Simulation summary

| crystal | space group | case | method | remark | result |
|---|---|---|---|---|---|
| Mg2CdPI2Cl | P4/mmm | -1% uniaxial deformation along [001] | DFT (PBE) | - | N(E) within ~0.2 eV of EF 0.098 states/eV per atom; E_strain 0.664 meV atom⁻¹; uniaxial tensile stress (negative in compression) -0.705 GPa |
| cubic PbVO3 | Pm-3m | spins alternating (110) planes | DFT (PBE) | - | density 8.577 g/cm3; average nearest-neighbor distance 2.109 angstrom |
| CuLi2Sb | Fm-3m | using the NaLi2Sb cell parameters | r2SCAN meta-GGA | - | magnetic moment 0.00 μ_B/atom |
| YAlSi2O7 | C2 | - | r2SCAN meta-GGA | doubtful: it includes the strain energy of another functional's geometry | ΔEf -3.34 eV atom⁻¹ |
| Cu2GaInSe4 | I-4 | - | PET-OMat-S (machine-learned potential) | - | atomic volume 24.0 A^3/atom |
| ordered Ta0.4Nb0.6N | P-6m2 | -2.25% (0001) biaxial strain | PET-OMat-S (machine-learned potential) | - | wavenumber of the lowest-lying optical phonon at the Brillouin zone centre (negative if imaginary) 87.76 1/cm |
| Pt2Mo-type VNi2 | Immm | +2% uniaxial deformation along [100] | r2SCAN meta-GGA | - | N(E) within ~0.2 eV of EF 0.854 states/eV per atom; average vF 3.379 10⁵ m/s; E_strain 2.363 meV atom⁻¹; uniaxial tensile stress (negative in compression) 3.041 GPa |
| SnGeSe2 | - | sheet | PW91 | doubtful: the k-points may have missed a band edge, or a crossing of bands | conduction-band effective mass 1.11 m_0 |